Al13Ti3O21 (R-3)
functional: r2SCAN meta-GGA
remark: the magnetic order is undecided
highest magnetic moment on any atom: 0.11 μB
saturation magnetisation μ_0M_s: 0.02 T
Fermi-level spin polarization magnitude: 33 %
energetic preference for ferromagnetism over the lowest-lying alternative ordering: 0.5 meV per magnetic atom

Sc5Cu2Bi (P4/mmm)
functional: r2SCAN meta-GGA
highest magnetic moment on any atom: 0.71 μB
saturation magnetisation μ_0M_s: 0.00 T
Fermi-level spin polarization magnitude: 0.00 %
energetic preference for ferromagnetism over the lowest-lying alternative ordering: -41 meV per magnetic atom

AcFe₂O₅Ra (P4/mmm)
functional: r2SCAN meta-GGA
highest magnetic moment on any atom: 3.58 μB
saturation magnetisation μ_0M_s: 0.00 T
energetic preference for ferromagnetism over the lowest-lying alternative ordering: -166 meV per magnetic atom

LaCo11Al2 (I-42m)
functional: r2SCAN meta-GGA
highest magnetic moment on any atom: 2.01 μB
saturation magnetisation μ_0M_s: 1.09 T
Fermi-level spin polarization magnitude: 59 %
energetic preference for ferromagnetism over the lowest-lying alternative ordering: 64 meV per magnetic atom

MnO₂Zn (P3m1)
functional: r2SCAN meta-GGA
highest magnetic moment on any atom: 3.87 μB
saturation magnetisation μ_0M_s: 0.00 T
energetic preference for ferromagnetism over the lowest-lying alternative ordering: -165 meV per magnetic atom

CoFe₂Mn₃Ni₃ (Cmmm)
functional: r2SCAN meta-GGA
highest magnetic moment on any atom: 3.75 μB
saturation magnetisation μ_0M_s: 2.31 T
Fermi-level spin polarization magnitude: 22 %
energetic preference for ferromagnetism over the lowest-lying alternative ordering: 19 meV per magnetic atom

AlTh (Cmcm)
functional: r2SCAN meta-GGA
remark: the magnetic order is undecided
highest magnetic moment on any atom: 0.16 μB
saturation magnetisation μ_0M_s: 0.10 T
Fermi-level spin polarization magnitude: 22 %

Fe₂LaO₅Ra (Pmma)
functional: r2SCAN+U
highest magnetic moment on any atom: 3.73 μB
saturation magnetisation μ_0M_s: 0.00 T
energetic preference for ferromagnetism over the lowest-lying alternative ordering: -144 meV per magnetic atom